First-principles data

Formula & Symmetry & Case & Theory & Remark & Surface energy [J/m2] \\
\hline
SrLi$_{2}$AsH(100) slab & Cmcm, no. 63 & 6.3-Å-thick slab & HISS & doubtful: it includes the strain energy of another functional's geometry & 0.7 \\
AlGaBAs$_{3}$(100) slab & Imm2, no. 44 & 11.3-Å-thick slab & DFT-r2SCAN & - & 0.7 \\
Sc$_{3}$P(010) slab & Pnma, no. 62 & 12.4-Å-thick slab & DFT-r2SCAN & - & 1.6 \\
RhNiP & P-62m & (10-10) surface, 10.2 Å film & SevenNet-0 (machine-learned potential) & - & 1.0 \\
Zr3Ta2C5 & C2/m & (100) surface, 18.7 Å film & MACE-MPA-0 (machine-learned potential) & - & 3.6 \\
Ni$_{5}$Fe$_{4}$(100) slab & I4/mmm, no. 139 & 7.5-Å-thick slab & DFT-r2SCAN & - & 2.6 \\
AlFeRuTi(110) slab & F$\bar{4}$3m, no. 216 & 6.3-Å-thick slab & BEEF-vdW & doubtful: it includes the strain energy of another functional's geometry & 2.4 \\
CoRhScSi$_{2}$(100) slab & I$\bar{4}$m2, no. 119 & 7.7-Å-thick slab & PET-OMat-S (machine-learned potential) & - & 2.0 \\
Sc$_{6}$Sb$_{5}$Se(010) slab & C2/m, no. 12 & 12.2-Å-thick slab & SOGGA & doubtful: it includes the strain energy of another functional's geometry & 1.2 \\
Bi$_{2}$CuTi$_{4}$(101) slab & I4/mcm, no. 140 & 8.7-Å-thick slab & MACE-MPA-0 (machine-learned potential) & - & 1.3 \\
Pt$_{4}$BaSi$_{4}$(100) slab & I4/m, no. 87 & 4.2-Å-thick slab & DFT-PBEsol & - & 1.3 \\
LiO2 & Pbca & (001) surface, 11.0 Å film & DFT-PBEsol & - & 0.3 \\